{"compound": "(111) face of bare copper", "system": "ordered monolayer of the thiol C11H22S (R-SH → RS* + ½ H2, R = undec-10-enyl), 3.64 molecules per nm², 1 per cell", "method": "BEEF-vdW on rev-vdW-DF2 geometries", "remark": "not checked against measurements; without the metal adatoms that real thiolates bind", "energy of reaction per attached molecule starting from the unfunctionalised substrate and the gas (negative if downhill) [eV]": -1.25}
{"compound": "clean α-Al2O3(0001) surface", "system": "ordered monolayer of the amine C10H6F17N (R-NH2 → RNH2*, R = 1H,1H,2H,2H-perfluorodecyl), 2.04 molecules per nm², 2 per cell", "method": "rev-vdW-DF2", "remark": "not checked against measurements", "energy of reaction per attached molecule starting from the unfunctionalised substrate and the gas (negative if downhill) [eV]": -2.58, "ΔE_rxn per unit area (vs uncoated surface + gas, negative if exothermic) [eV/nm²]": -5.3}
{"compound": "(110) face of bare molybdenum", "system": "ordered monolayer of the phosphonic acid C12H11O3P (R-PO(OH)2 → RPO3H* + ½ H2, R = biphenyl-4-yl), 4.09 molecules per nm², 2 per cell", "method": "r²SCAN+rVV10 on rev-vdW-DF2 geometries", "remark": "not checked against measurements", "energy of reaction per attached molecule starting from the unfunctionalised substrate and the gas (negative if downhill) [eV]": -3.60, "bare-substrate work function [eV]": 4.77}
{"compound": "adsorbate-free anatase TiO2(101)", "system": "ordered monolayer of the thiol C12H10S (R-SH → RS* + H*, R = biphenyl-4-yl, H* on a surface anion), 5.17 molecules per nm², 2 per cell", "method": "BEEF-vdW on rev-vdW-DF2 geometries", "remark": "not checked against measurements", "energy of reaction per attached molecule starting from the unfunctionalised substrate and the gas (negative if downhill) [eV]": -0.07}